DFT results

Task: estimate the r2SCAN+U result for K3Zn2MnF9 (space group P4/mmm).
Answer: formation energy from the elements -2.91 eV atom⁻¹

Task: estimate the r2SCAN meta-GGA result for Y4CoNi3 (space group Pmm2).
Answer: formation energy from the elements -0.28 eV atom⁻¹

Task: estimate the r2SCAN+rVV10 result for SrCa8As6 (space group R-3).
Answer: formation energy from the elements -1.37 eV atom⁻¹

Q: What does r2SCAN meta-GGA give for ScTiB4 (space group Immm)?
A: The formation energy from the elements is -0.99 eV atom⁻¹.

Task: estimate the r2SCAN meta-GGA result for Mo2Co (space group I4/mcm).
Answer: formation energy from the elements 0.13 eV atom⁻¹

Task: estimate the r2SCAN+rVV10 result for Sr3B2Se6 (space group C2/c).
Answer: formation energy from the elements -1.38 eV atom⁻¹

Q: What does r2SCAN meta-GGA give for AgCu3Ta4O12 (space group Im-3)?
A: The formation energy from the elements is -2.22 eV atom⁻¹.

Task: estimate the r2SCAN meta-GGA result for Zn3Ga2Al2 (space group P-1).
Answer: formation energy from the elements 0.09 eV atom⁻¹

Task: estimate the r2SCAN+rVV10 result for Rb2SrCeTe4 (space group P2/m).
Answer: formation energy from the elements -1.55 eV atom⁻¹

Task: estimate the r2SCAN meta-GGA result for La6PtO12 (space group R-3).
Answer: formation energy from the elements -3.02 eV atom⁻¹

Task: estimate the r2SCAN meta-GGA result for La2Cu2O5 (space group P-1).
Answer: formation energy from the elements -2.38 eV atom⁻¹

Q: What does r2SCAN+rVV10 give for Li3Nd2SmTe6 (space group C2/m)?
A: The formation energy from the elements is -1.53 eV atom⁻¹.

Q: What does r2SCAN meta-GGA give for CoPtCuGa (space group F-43m)?
A: The formation energy from the elements is -0.28 eV atom⁻¹.

Task: estimate the r2SCAN meta-GGA result for VCoRuRh (space group Pmmm).
Answer: formation energy from the elements -0.18 eV atom⁻¹

Task: estimate the r2SCAN+rVV10 result for Tl2Zn2PuTe4 (space group C2/m).
Answer: formation energy from the elements -0.62 eV atom⁻¹

Q: What does r2SCAN+rVV10 give for pentahydrite (MgSO4·5H2O)?
A: The formation energy from the elements is -1.39 eV atom⁻¹.

Task: estimate the r2SCAN meta-GGA result for Na2Cr2O7 (space group P-1).
Answer: formation energy from the elements -1.96 eV atom⁻¹

Q: What does r2SCAN meta-GGA give for LaNi2GaSi (space group P4/nmm)?
A: The formation energy from the elements is -0.69 eV atom⁻¹.

Q: What does r2SCAN meta-GGA give for YSc3Mg2 (space group P4/mmm)?
A: The formation energy from the elements is 0.00 eV atom⁻¹.

Task: estimate the r2SCAN+rVV10 result for K2Na3GaBr6 (space group C2/m).
Answer: formation energy from the elements -1.62 eV atom⁻¹

Task: estimate the r2SCAN meta-GGA result for Mn2NiPd9 (space group P4/mmm).
Answer: formation energy from the elements -0.23 eV atom⁻¹

Q: What does r2SCAN meta-GGA give for Sr2LaIr (space group P3m1)?
A: The formation energy from the elements is -0.35 eV atom⁻¹.

Task: estimate the r2SCAN+rVV10 result for Hg3GaBr (space group C2).
Answer: formation energy from the elements -0.18 eV atom⁻¹

Task: estimate the r2SCAN meta-GGA result for Y2ScAgO (space group P4/mmm).
Answer: formation energy from the elements -1.36 eV atom⁻¹